First-principles data

Br$_{2}$ on clean W(110), coverage 0.88 per nm², reacted: split into 2 × Br (on W), 1 Br-Br bond opened by rev-vdW-DF2 -> shortest Br(adsorbate)-W(surface) bond length 2.64 Å